Computed values

With HSE06, on the structure from r2SCAN+rVV10, of the electrons alone, at long wavelengths, we obtain for orthorhombic Na2SiO3 (space group Cmc2_1) a refractive index from the HSE06 hybrid functional of 1.510 and a HSE06 birefringence of 0.016. When it is measured, the refractive index is 1.52 (298 K, solid). Calculations on orthorhombic Ba2Au5Al5 (space group Amm2) with DFT-r2SCAN yield a net spin moment of 0.00 μB/atom. Calculations on tetragonal InSn2Ta3O10 (space group P4/mmm) with DFT-r2SCAN yield a formation energy per atom of -2.33 eV atom⁻¹. With r2SCAN+rVV10, we obtain for cubic KPtAs (space group P2_13) a formation energy per atom of -0.61 eV atom⁻¹. With DFT-r2SCAN, we obtain for KNa2BN2 (space group I4/mmm) (remark: without LO-TO splitting) a highest optical phonon frequency at Γ of 1690 cm^-1. Calculations on tetragonal Ac2IrTl4In4 (space group P4/mmm) with linear response in PBEsol yield an electron-phonon mass enhancement parameter λ of 0.43. With DFT-r2SCAN, we obtain for triclinic CaGa2SbH2 (space group P1) a formation energy per atom of -0.38 eV atom⁻¹. Calculations on rhombohedral NaCo(CO3)2 (space group R-3) (compare: mixture) with LDA against the same mixture yield a formation energy with respect to competing phases (LDA) of -57 meV per atom. With DFT-PBEsol, we obtain for hexagonal MgIr2 (space group P6_3/mmc) a fully quasi-harmonic average linear thermal expansivity at 300 K using the PBEsol functional of 7.4 10⁻⁶/K and a degree of compensation of positive thermal expansion by NTE modes at T = 300 K, calculated with PBEsol of 5 %. With DFT-r2SCAN, we obtain for monoclinic LaCdI5 (space group C2/m) an electron effective mass of 1.18 m₀. Calculations on tetragonal K2PdH2 (space group I4/mmm) with DFT-HSE06 yield a calculated minimum vertical gap between the valence and conduction bands of 2.01 eV. Calculations on tetragonal LaThN2I (space group I4mm) with DFT-HSE06 yield a calculated minimum vertical gap between the valence and conduction bands of 2.81 eV. With DFT-HSE06, we obtain for tetragonal Ba3Lu2O5Te (space group P4/mmm) a calculated E_gap of 3.00 eV. With r2SCAN+rVV10, we obtain for hexagonal HgInSb (space group P6_3/mmc) a volume per atom of 27.3 Å^3/atom. With r2SCAN with spin-orbit coupling, we obtain for trigonal SbSeI (space group P3m1) a r2SCAN spin splitting at the valence band maximum of 85 meV, a r2SCAN spin splitting at the conduction band minimum of 424 meV, an αR (CBM, r2SCAN) of 2.82 eV Å, a single-axis share of the spin texture at the conduction band minimum in r²SCAN of 50 % and a r²SCAN-calculated overall uniaxial share of spin polarisation at the conduction band edge of 50 %. Calculations on Ba2MgOsO6 (space group Fm-3m) with DFT-r2SCAN yield a smallest principal plasma frequency ħω_p of 1.60 eV, an α_sol (flat surface) of 79 %, a visible light transmittance of a film 200 nm thick of 37 %, an optical reflectance for 633 nm light of 18 %, a negative of the ratio of the real to the imaginary part of the permittivity at 633 nm of 0.00 and a difference in reflectivity between polarization directions at a wavelength of 633 nm of 0 points.